Simulation summary

With HSE03, we obtain for Rb2YScS4 (space group P-3m1) (on the lattice of Cs2YScS4) a theoretical minimum vertical band gap of 3.345 eV.